{"formula": "MnSe (manganese selenide)", "sg": "Cmcm, orthorhombic", "case": "in the TiSe lattice", "expt.": "unstrained MnSe (NaCl type, Fm-3m): band gap = 2.5 eV", "xc": "PBEsol", "calculated band gap [eV]": 0.00}